{"compound": "tetragonal HfO₂", "measured": "HfO2 (monoclinic, P21/c): band gap 5.8 eV", "method": "GW (G0W0 from PBE)", "calculated bandgap [eV]": 6.21}
{"compound": "Ag₃Sb", "space_group": "No. 187", "system": "(0001) plane strained biaxially by +2%, remaining dimensions unchanged", "measured": "unstrained Ag3Sb (phase not stated): band gap 0 eV (metallic, no gap)", "method": "PBEsol", "calculated bandgap [eV]": 0.00}
{"compound": "PbZnTe₂", "space_group": "No. 115", "method": "HSE06", "calculated bandgap [eV]": 0.89}
{"compound": "spinel HgAl₂Se₄", "method": "HSE06@PBE", "calculated bandgap [eV]": 1.25}
{"compound": "Nb4Cr4CN3", "space_group": "Amm2", "system": "+6.75% shear strain between [100] and [010]", "method": "PBEsol", "calculated bandgap [eV]": 0.00}
{"compound": "Ca₄PSbO", "space_group": "No. 38", "system": "Amm2 ordering, 67% unlike pairs", "method": "HSE06@PBE", "calculated bandgap [eV]": 1.88}
{"compound": "YAlO₃", "space_group": "No. 148", "system": "8 GPa", "method": "mBJ", "calculated bandgap [eV]": 6.42}
{"compound": "KBSi2O6", "space_group": "P212121", "system": "at 4.5 GPa", "method": "r2SCAN", "calculated bandgap [eV]": 6.52}